DFT results

Task: estimate the PBEsol on HSE06 geometries result for Zr_Al in wurtzite AlN (charge 0, spin 1/2, about Cs symmetry, nucleus: Al with 4 N at 1.87 to 1.91 Å, 3.3 Å from the atom with the most spin) (remark: the isotropic part lacks core polarization).
Answer: isotropic ²⁷Al HFCC 20.9 MHz and axial part b of the aluminum-27 hyperfine interaction (A∥ = A_iso + 2b) 1.58 MHz

Q: What does PBEsol on HSE06 geometries give for Mn_Al in α-Al2O3 [No. 167] (charge -1, spin 5/2, about C3 symmetry, nucleus: Al with 6 O at 1.81 to 1.98 Å, 3.63 Å from the atom with the most spin, mean of 3 alike) (remark: the isotropic part lacks core polarization)?
A: The isotropic ²⁷Al HFCC is 1.73 MHz and the axial part b of the aluminum-27 hyperfine interaction (A∥ = A_iso + 2b) is 0.44 MHz.